Simulation summary

compound & space group & case & theory & result \\
\hline
Fe6PdNi5 & Cmmm & - & PBEsol & unit-cell parameter a 3.540 angstrom; b-axis length 10.62 angstrom; cell length c 7.152 angstrom; D$_{calc}$ 9.075 g cm⁻³; average nearest-neighbor distance ⟨d$_{NN}$⟩ 2.467 angstrom; minimum interatomic distance 2.439 angstrom \\
Ag$_2$Ga$_3$Al$_6$ & R-3m & mercury incorporated on the gallium sublattice (Hg$_\text{Ga}$) (site 1 of 2), site fraction 1/12 & r2SCAN & unit-cell parameter a 2.944 angstrom; cell length c 73.20 angstrom; doped-site bond distance d$_{avg}$, averaged over the 12 nearest neighbours 2.920 angstrom; change in cell volume per atom 1.034 % \\
GaAlBAs3 & Cm & Sn substituting for As (site 1 of 3), 1 in 18 & r2SCAN & unit-cell parameter a 12.74 angstrom; b-axis length 3.742 angstrom; cell length c 5.514 angstrom; average distance from the dopant site to its nearest neighbor 2.224 angstrom; change in cell volume per atom 1.292 % \\
PbSn$_5$Se$_6$ & C2/m & - & PBEsol & unit-cell parameter a 7.319 angstrom; b-axis length 12.67 angstrom; cell length c 7.319 angstrom; D$_{calc}$ 6.616 g cm⁻³; average nearest-neighbor distance ⟨d$_{NN}$⟩ 2.964 angstrom; β (conventional cell) 109.5 ° \\
LiZrPdIn & F-43m & mercury incorporated on the indium sublattice (Hg$_\text{In}$), site fraction 1/8 & r2SCAN & unit-cell parameter a 6.511 angstrom; doped-site bond distance d$_{avg}$, averaged over the 8 nearest neighbours 2.821 angstrom; change in cell volume per atom 0.036 % \\
Pd9ZnBi2 & P4/mmm & - & r2SCAN & unit-cell parameter a 4.040 angstrom; cell length c 11.98 angstrom \\
Y2Co3AlGe4 & P-4m2 & - & PBEsol & unit-cell parameter a 3.989 angstrom; cell length c 9.986 angstrom \\
NbPd$_3$Zn$_2$ & P4/mmm & - & r2SCAN & unit-cell parameter a 2.853 angstrom; cell length c 10.78 angstrom; D$_{calc}$ 10.27 g cm⁻³; average nearest-neighbor distance ⟨d$_{NN}$⟩ 2.669 angstrom; minimum interatomic distance 2.633 angstrom \\
zinc orthotitanate & Imma & gallium incorporated on the zinc sublattice (Ga$_\text{Zn}$) (4-fold site), site fraction 1/8 & r2SCAN & unit-cell parameter a 5.945 angstrom; b-axis length 5.932 angstrom; cell length c 8.574 angstrom; doped-site bond distance d$_{avg}$, averaged over the 4 nearest neighbours 1.881 angstrom; change in cell volume per atom -0.483 % \\
Ti$_4$AlN$_3$ & P6$_3$/mmc & iron incorporated on the titanium sublattice (Fe$_\text{Ti}$) (6-fold site), Fe doping level: 12.5% & r2SCAN & unit-cell parameter a 2.987 angstrom; cell length c 23.38 angstrom; doped-site bond distance d$_{avg}$, averaged over the 6 nearest neighbours 2.163 angstrom; change in cell volume per atom 0.311 % \\
Ti$_3$GeN & Cmcm & - & r2SCAN & unit-cell parameter a 3.171 angstrom; b-axis length 10.44 angstrom; cell length c 8.068 angstrom \\
AgCu$_4$Zn$_8$ & C2/m & indium incorporated on the zinc sublattice (In$_\text{Zn}$) (12-fold site), site fraction 1/16 & r2SCAN & unit-cell parameter a 9.944 angstrom; b-axis length 8.543 angstrom; cell length c 4.978 angstrom; doped-site bond distance d$_{avg}$, averaged over the 12 nearest neighbours 2.829 angstrom; change in cell volume per atom 2.757 % \\